DFT results

| Compound | Space group | Case | Theory | Remark | Result |
|---|---|---|---|---|---|
| Fe₃Ir₈ | No. 12 | +2.25% shear strain between [001] and [010] | DFT (r2SCAN) | - | magnetization M 0.89 μB per atom |
| Zn2GaAl | C2/m | +2.4% biaxial strain in the (001) plane | DFT (r2SCAN) | doubtful: the k-mesh, or the interpolation on it, may be too coarse | DOS within ~0.2 eV of EF 0.292 states/eV per atom; Fermi velocity averaged over the Fermi surface 13.96 10⁵ m/s |
| Pd4InGa5 | Cm | +6.75% shear strain between [010] and [100] | PET-OMat-S (machine-learned potential) | - | strain energy per atom 7.290 meV/atom; shear component of the stress tensor 2.008 GPa |
| ordered WSe₀.₅Te₁.₅ | No. 6 | +2.25% biaxial strain in the (001) plane | r2SCAN+D3(BJ) | - | largest W–ligand distance in the first coordination shell 2.882 Å; lattice strain perpendicular to the (001) planes -2.940 % |